First-principles data

Calculations on the reaction O-[C2H6ClSi]* + Hf(NMe2)4 → O-Hf(NMe2)3* + [C2H6ClSi]NMe2 (Hf(NMe2)4 = tetrakis(dimethylamido)hafnium) at a full inhibitor layer of dichlorodimethylsilane (bound by SiMe2Cl2 + H* → SiC2H6Cl* + HCl; 3.3 per nm²), less one molecule per cell, on a-HfO2 (6.7 OH/nm²) (1.19 nm² cell, gas at 10 Pa) with transition-state theory on HSE06-D3(BJ)//r2SCAN+rVV10 (remark: not checked against measurements; an unconfirmed saddle; one patch of a glass that a learned potential made; with estimated vibrations) yield a log10 of the net rate per site in s⁻¹, ignoring competing reactions (150 °C) of -20.4, a log10 of the net rate per site in s⁻¹, ignoring competing reactions (250 °C) of -17.8 and a log10 of the net rate per site in s⁻¹, ignoring competing reactions (350 °C) of -16.0.